{"formula": "single niobium adatom on one pseudomorphic layer of Nb on W(110)", "xc": "RPBE", "remark": "the same calculation in r2SCAN+rVV10 missed its lab check on metal adatoms; the added element's arrangement is assumed", "adatom adsorption energy, E_ads = E(slab+atom) − E(slab) − E(atom) [eV]": -4.780}
{"formula": "rutile tin dioxide", "case": "point defect Mg(Sn), charge -1, spin 1/2, about Cs symmetry, nucleus: Sn with 6 O at 1.99 to 2.17 Å, 2.17 Å from the atom with the most spin", "xc": "PBEsol on HSE06 geometries", "Voronoi atomic spin population ρ [electrons]": -0.006}
{"formula": "the fourth transition state in the aqueous cleavage of the Si-O bond of Si(OH)3-OTi(OH)3 (a cluster model of a silicate of Ti) by HF with H3O⁺", "case": "3 further explicit waters, etchant at 1 mol/L, its parts already together, associative path; at this point: Si-O breaks and H transfer", "xc": "B3LYP-D4/C-PCM", "d(Si–O) for the bond to the leaving group [Å]": 1.913, "modulus of the imaginary frequency ωi [cm⁻¹]": 487}
{"formula": "clean Y2O3(111) slab with the bixbyite structure", "case": "reaction Y(tfac)* + Htfac(g) → Y(tfac)2* + H* (on O) (tfac = trifluoroacetylacetonate) at a top Y atom (originally bonded to 5 O), 1.94 nm² surface cell", "xc": "r2SCAN+rVV10", "remark": "not checked against measurements; a state may be metastable", "ΔE of ligand uptake [eV]": -2.22}
{"formula": "amorphous phase of In-Ga-Zn-O with 2:1:2 cation stoichiometry", "case": "O atom (bonded to 3 In and 1 Zn; 2.65 Å from the defect) at an O vacancy holding two H (charge +2; as one H on metal and a hydroxyl; the missing O was bonded to 3 In and 1 Ga; nearest metals Ga at 1.8 Å, In at 2.3 Å, In at 2.5 Å, In at 2.5 Å and Ga at 3.6 Å)", "xc": "HSE06 on r2SCAN geometries", "remark": "such values missed their lab check; a learned potential made the glass", "¹⁷O quadrupolar coupling constant C_Q [MHz]": -1.58}
{"formula": "Cl/Si(001)-(2×1) with one subsurface P atom under the active site", "case": "reaction H(g) + Cl* → HCl(g) (abstraction by a radical) at a surface Si atom, 2.36 nm² surface cell", "xc": "r2SCAN+rVV10", "R(H-Cl) in the transition-state geometry, new bond [Å]": 1.71, "TS bond length of the Si–Cl bond that is cleaved [Å]": 2.20, "lower bound on the imaginary frequency of the transition state [cm⁻¹]": 888}
{"formula": "diamond cubic Si", "sg": "Fd-3m", "case": "B on Si's site next to interstitial F, in its lowest form at each charge", "xc": "DFT-HSE06", "algebraically smallest eigenvalue of Pij, the elastic dipole tensor, in the 0 charge state (positive if the crystal expands) [eV]": -7.6, "intermediate eigenvalue of the elastic dipole tensor in charge state 0 (positive for lattice expansion) [eV]": -7.1, "highest principal component of the elastic dipole tensor, P_max (charge state 0, positive for expansion of the host) [eV]": 5.5}
{"formula": "A15 triniobium aluminide", "xc": "RPBE", "remark": "not checked against measurements; the phonons aren't converged; the lattice has imaginary phonons at 295 K in one or more functionals", "ρλ at constant λ [×10⁻¹⁶ Ω m²]": 7.57}
{"formula": "orthorhombic Mg2Cu", "sg": "Fddd, orthorhombic", "case": "a shortest, b intermediate, c longest", "xc": "PBEsol + Boltzmann transport", "remark": "the same calculation in r2SCAN missed its lab check", "electron mean free path λ along a at 295 K, from the ρλ product and the phonon-limited resistivity [nm]": 23.6, "electron mean free path λ along b at 295 K, from the ρλ product and the phonon-limited resistivity [nm]": 21.4, "EMFP at 295 K, ∥ c (ρλ product / phonon-limited resistivity) [nm]": 23.6, "electron mean free path along [100], weighted by contribution to the current, at 295 K [nm]": 25.0, "current-weighted average electronic mean free path in the b direction at 295 K [nm]": 23.0, "current-weighted electron mean free path along the c axis at 295 K [nm]": 25.6}
{"formula": "indium antimonide (InSb)", "case": "point defect Fe(i)", "xc": "r2SCAN+rVV10", "remark": "a lower state may be missing", "no. of unpaired e⁻ (charge +2)": 4, "no. of unpaired e⁻ (charge +1)": 3, "Fe local moment for q = +2 (PAW sphere) [μ_B]": 3.23, "Fe local moment for q = +1 (PAW sphere) [μ_B]": 2.85}
{"formula": "nickel–CH3CH(CH3)NC(CH2)NCH(CH3)CH3 fragment on the Ni/Si-terminated NiSi(111) surface", "xc": "optB88-vdW//rev-vdW-DF2", "remark": "the same calculation in rev-vdW-DF2 missed its lab check", "ΔEf [Ni(s), CH4(g), NH3(g), H2(g) reference] [eV]": 4.66}
{"formula": "a-In-Ga-O (cation ratio In:Ga = 1:5)", "case": "O atom (bonded to 4 Ga; to 3 Ga without the defect; 3.11 Å from the defect) at an O vacancy holding one H (charge -1; as H on metal; the missing O was bonded to 3 Ga; nearest metals Ga at 2.1 Å, Ga at 2.2 Å, Ga at 2.3 Å, Ga at 3.1 Å and Ga at 3.7 Å)", "xc": "LAK on r2SCAN geometries", "remark": "such values missed their lab check; a learned potential made the glass; metals trap two of the electrons, and in HSE06 such forms are almost never as stable as charge +1; includes a lasting rearrangement of the glass", "¹⁷O quadrupolar coupling constant C_Q [MHz]": 2.69}